Computed values

Q: What does binary-encounter-Bethe (BEB) theory on G0W0 levels//ωB97X-D3(BJ) give for gaseous WSF2 (name: difluorosulfidotungsten) (remark: not checked against measurements)?
A: The electron collisional ionisation rate coefficient in a Maxwellian plasma with kT_e = 2 eV is 4.4e-16 m³/s, the electron collisional ionisation rate coefficient in a Maxwellian plasma with kT_e = 3 eV is 3e-15 m³/s, the electron collisional ionisation rate coefficient in a Maxwellian plasma with kT_e = 5 eV is 1.7e-14 m³/s and the electron collisional ionisation rate coefficient in a Maxwellian plasma with kT_e = 10 eV is 8e-14 m³/s.